First-principles data

compound; symmetry; system; functional; remark; surface energy [J/m²]
Ag3Ca4Rh; R-3m, No. 166; (10-10) surface plane, 4.4 Å film; r2SCAN; -; 0.72
NiPS; P2_1/c, No. 14; (110) surface plane, 7.7 Å film; PBEsol; -; 0.98
CoNiAl6; R3m; (11-20) surface, 4.1 Å film; EAM (force field); -; 1.28
Ta3Mo2Fe; P4/mmm; (110) surface, 8.9 Å film; LDA; doubtful: it includes the strain energy of another functional's geometry; 3.16
Ga3Ge2Y3Zn; P-62m, No. 189; (10-10) surface plane, 18.3 Å film; WC; doubtful: it includes the strain energy of another functional's geometry; 1.13
YZrGe; P4/nmm; (100) surface, 16.5 Å film; r2SCAN; -; 1.59
Ba4SbBiO; I4mm; (100) surface, 13.0 Å film; r2SCAN; -; 0.63
Ag2AlBO4; I-4, No. 82; (100) surface plane, 7.2 Å film; r2SCAN+rVV10; -; 1.80
CdGe2O5; P-1, No. 2; (010) surface plane, 9.9 Å film; PBEsol; -; 1.20
BiLaNi; F-43m, No. 216; (110) surface plane, 7.0 Å film; PET-OMat-S (machine-learned potential); -; 0.83
LaScAl2O6; Imm2; (100) surface, 10.6 Å film; PBEsol; doubtful: the cells may differ in a second way, such as a distortion that only some of them made, so their differences needn't come from the stated change; 1.27
Ca3YHf2As6; C2/m; (010) surface, 5.9 Å film; r2SCAN; -; 1.30
In3Pd7; C2/m, No. 12; (010) surface plane, 8.2 Å film; PBEsol; -; 1.56
Zr3MnAl3Si2; P-62m; (10-10) surface, 5.7 Å film; r2SCAN+rVV10; -; 1.92
CaSr2Zn9; C2/m, No. 12; (100) surface plane, 13.5 Å film; PBEsol; -; 0.74
BaCuBSe3; C2/m; (100) surface, 5.1 Å film; rev-vdW-DF2; doubtful: it includes the strain energy of another functional's geometry; 0.43
LaNNiSi; P4/nmm, No. 129; (100) surface plane, 3.8 Å film; r2SCAN; -; 1.41
FeCoNi3; I4mm; (100) surface, 7.4 Å film; r2SCAN; -; 2.54
SnGe8C; R3m; (11-20) surface, 7.9 Å film; PBEsol; -; 0.71
AlCo2Zr2; Immm, No. 71; (100) surface plane, 6.0 Å film; PBEsol; -; 2.16
InIrO4; P2_1/c, No. 14; (001) surface plane, 13.1 Å film; r2SCAN; -; 1.51
Al3CuPt; P3m1, No. 156; (11-20) surface plane, 6.3 Å film; PET-OMAD-S (machine-learned potential); -; 1.30
Bi2CaO4; C2/m, No. 12; (010) surface plane, 8.8 Å film; r2SCAN; -; 0.89
Ti3FeRh2; P4/mmm; (110) surface, 4.1 Å film; HISS; doubtful: it includes the strain energy of another functional's geometry; 2.47
Ti3Pt3Ge2Si; Imm2; (100) surface, 6.2 Å film; r2SCAN+SOC; doubtful: it includes the strain energy of another functional's geometry; 2.18
FrKCl2; R-3m; (11-20) surface, 9.3 Å film; PET-MAD-S 1.6+D3(BJ) (machine-learned potential); -; 0.26
AlCuTi; P-6m2, No. 187; (11-20) surface plane, 6.3 Å film; EAM (force field); -; 1.26
SrPtH4; Immm; (001) surface, 3.5 Å film; HSE06; -; 0.27
AgCa2; P-62m, No. 189; (10-10) surface plane, 14.1 Å film; r2SCAN; -; 0.57
Al2Si2Tb; P-3m1, No. 164; (11-20) surface plane, 4.2 Å film; SevenNet-l3i5 (machine-learned potential); -; 1.06
Si6TaTi2; C222, No. 21; (001) surface plane, 13.1 Å film; r2SCAN; -; 2.08
Mo4Ta5V; P4/mmm, No. 123; (101) surface plane, 9.4 Å film; r2SCAN; -; 3.32